Q: What does HSE06 hybrid DFT give for a (10-10) slab of Cs2SrMnBr6 (#164) (20.0 Å film)?
A: The E_surf is 0.06 J/m².

Q: What does r2SCAN meta-GGA give for the (11-20) surface of Ni2CuAl2 (R3m) (5.3 Å film)?
A: The E_surf is 1.73 J/m².

Q: What does DFT (PBEsol) give for a (0 1 0) slab of MnRh3Pt (#11) (5.7 Å film) (remark: not the ground state)?
A: The E_surf is 2.61 J/m².

Q: What does r2SCAN meta-GGA give for the (100) surface of Y2Sb (I4/mmm) (8.7 Å film)?
A: The E_surf is 0.98 J/m².

Task: estimate the DFT-LDA result for a (0 1 0) slab of TaWMo2 (#71) (11.2 Å film) (remark: doubtful: it includes the strain energy of another functional's geometry).
Answer: E_surf 3.31 J/m²

Task: estimate the SevenNet-l3i5 (machine-learned potential) result for a (0 0 1) slab of TiPdP (#62) (10.9 Å film).
Answer: E_surf 1.22 J/m²

Q: What does PET-OMat-S (machine-learned potential) give for a (0 1 0) slab of PtPd5Cu6 (#65) (18.9 Å film)?
A: The E_surf is 1.48 J/m².

Q: What does HSE06 hybrid DFT give for a (1 1 0) slab of YScIrNi (#216) (4.6 Å film) (remark: doubtful: it includes the strain energy of another functional's geometry)?
A: The E_surf is 1.21 J/m².